Calculations on the band of the antisymmetric Rh-O stretch of O bonded to three Rh (4 modes per cell) at the reacting site after the step O2 → O* + O* (O2 dissociates at its O-O bond) on pristine Rh(111) slab (cell area 1.0 nm²) with rev-vdW-DF2 (remark: the product may have lower forms) yield a bond length averaged over the stretching bonds of 1.995 angstrom.
With DFT-HSE06, we obtain for an O vacancy near the interface of ZrO2/SiO2 on Si(001) (0.1 Å into the amorphous ZrO2 from interface 3, the second interface of SiO2 with ZrO2, at a site bonded to 1 Si + 2 Zr) (remark: one site in one model) a total spin magnetization in charge state 0 of 0.00 μ_B and a closest Si···Zr approach across the vacancy at charge state 0 of 3.00 angstrom.
With ωB97M-V/SMD//B3LYP-D4, we obtain for intermediate no. 3 in the hydrolytic cleavage of the Si-Ge linkage of Si(OH)$_{3}$-Ge(GeH$_{3}$)$_{3}$, a SiGe cluster model, in water (3 further explicit waters, in pure water, associative path; at this point: with the bond broken and a new group on the center) a q$_{IAO}$(central Si) of 1.95 e and a net atomic charge of the leaving Ge from IAO population analysis of -0.45 e.
Calculations on the reaction 2 N(surface) + 3 H2O(g) → 3 O(surface) + 2 NH3(g) on rearranged form of bare β-Si3N4(0001), after replacing 2 N by 3 O at 1.3 places per nm² (1.50 nm² cell) with rev-vdW-DF2//r²SCAN+rVV10 (remark: not checked against measurements; a rebuilt layer, which a real surface needn't reach; its edge-sharing tetrahedra may be unusually reactive) yield an avg. reaction energy, zero to current coverage of -5.44 eV and a mean energy of reaction for raising the coverage from 0.7 per nm² to this value of -6.39 eV.
With r²SCAN + Landauer transport, we obtain for Sn_Cu at the (211) twin boundary in θ-CuAl$_{2}$ (solute concentration per unit boundary area: 2.71 nm⁻²) (remark: this method missed its lab check on pure metals' clean boundaries; may include another fault beside the boundary; a lower, rearranged form isn't counted; may not be converged) a segregation-induced change in GB specific resistance of 0.148 fΩ m², an areal resistance of 1.06 fΩ m², a mean reflection coefficient for electrons of 50.3 % and a ballistic Landauer conductance per unit area of 0.4732 ×10¹⁵ S/m².
Calculations on the dissociation of adsorbed CH$_{3}$CH$_{2}$OH into adsorbed CH$_{2}$CH$_{2}$OH and H on Cl-precovered Ir(111) (7.8 Cl atoms per nm²) (surface cell area 1.03 nm²) with harmonic transition-state theory on RPBE//rev-vdW-DF2 (remark: the layer rearranges into a higher form than its reference, and a lower one may exist; the barrier may be too high, as the path starts above the reactants' lowest state; the search may have missed a lower arrangement of the layer) yield a log₁₀(k_−1/s⁻¹), reverse step, per site with θ = 1 for each reacting adsorbate, T = 300 °C of 9.5.
Calculations on the La-Ti pair (La$_{Hf}$–Ti$_{Hf}$) in Hf1 O4 Si1 (#141) (charge +1, spin 1, about C1 symmetry, nucleus: Hf with 8 O at 2.04 to 2.29 Å, 8.56 Å from the atom with the most spin) with DD-PBE0 on HSE06 geometries yield an atomic spin population (Voronoi partitioning) of -0.013 electrons.
Calculations on an O atom (bonded to 1 Ga and 2 Zn; 3.71 Å from the defect) at interstitial H (charge +1; as a hydroxyl; nearest metals Zn at 2.4 Å, Zn at 2.5 Å, Zn at 2.6 Å, Zn at 2.8 Å and Zn at 2.8 Å) in amorphous Ga-Zn oxide (Ga:Zn = 1:5) with DFT-r2SCAN (remark: not checked against measurements; a learned potential made the glass; without the cell's charged background, about 0.2 eV higher per unit of positive charge; with the core hole its sign may differ) yield an O 1s XPS binding energy shift (initial-state approximation) referenced to the mean of all O sites in the defect-free film of -0.33 eV and an initial-state O 1s core-level shift (CLS) from the same atom's binding energy in the pristine structure of 0.03 eV.
With r²SCAN ΔSCF on r²SCAN+rVV10 geometries, we obtain for a C atom (bonded to 3 H and C) of intact adsorbed Pt(MeCp)Me3 on OH-terminated m-ZrO$_{2}$($\bar{1}$11) (4.5 bridging OH nm⁻²) (surface coverage 0.75 nm⁻²) (remark: not checked against measurements) a core-level C 1s binding-energy shift (relative to C bonded to 3 H and C in gaseous Pt(MeCp)Me3) of -0.86 eV, an initial-state part of the C 1s shift (relative to C bonded to 3 H and C in gaseous Pt(MeCp)Me3) of 0.06 eV and a final-state (screening) part of the C 1s shift (relative to C bonded to 3 H and C in gaseous Pt(MeCp)Me3) of -0.92 eV.
With r²SCAN+rVV10, we obtain for the band of the Si-O stretch of OH bonded to Si (mixed with the bend of OH bonded to Si; motion of the slab's own bonds; the lower in wavenumber of 2 such; one mode per cell) at the reacting site before the step O-Hf(C5H5)2Cl* + H2O → O-Hf(C5H5)2(OH)* + HCl (earlier: HfCp2Cl2 binds at O-H and loses Cl as HCl) on α-cristobalite SiO$_{2}$(101) with a single-silanol density of 4.9 nm⁻² (cell area 1.6 nm²) (remark: not checked against measurements) an IR intensity per cell with the field normal to the surface of 48 km/mol.
With r²SCAN ΔSCF on r²SCAN+rVV10 geometries, we obtain for a surface Ta atom (bonded to 10 Ta, and to 2 F of the adsorbate; 0.1 Å above the adsorbate-free surface's top heavy atom) beside reacted XeF2 (split into Xe (with no bond to the surface) and 2 × F (on Ta)) on pristine tantalum (110) substrate (surface coverage 0.81 nm⁻²) (remark: its lab check passed, but had no case like this; other products may be lower) a binding energy of the Ta 4f7/2 photoemission line (zero at the Fermi level, calibrated using one measured line) of 22.43 eV, a ΔBE(Ta 4f7/2) vs. the substrate peak of 0.87 eV, an initial-state Ta 4f7/2 chemical shift referenced to the substrate signal of 1.00 eV and a Ta 4f7/2 XPS shift due to final-state effects, measured from the substrate's own peak of -0.13 eV.
Calculations on an In atom (with a share of the trapped electrons; neighbours O at 2.16, 2.19 and 2.40 Å; H at 2.00 Å; nearest metal In at 2.84 Å; 1.63 Å from the defect) at an O vacancy holding one H (charge -1; as H on metal; the missing O was bonded to 3 In and 1 Zn; nearest metals In at 1.6 Å, In at 2.0 Å, Zn at 2.3 Å, In at 2.7 Å and In at 3.6 Å) in amorphous In-Zn-O with In:Zn = 1:3 with HSE06 on r²SCAN geometries (remark: such values missed their lab check, which had only other elements; a learned potential made the glass; it may ionize in a larger cell; metals trap two of the electrons, and in HSE06 such forms are almost never as stable as charge +1) yield a C_Q(¹¹⁵In) of -300 MHz and an asymmetry parameter η of the electric field gradient tensor of 0.82.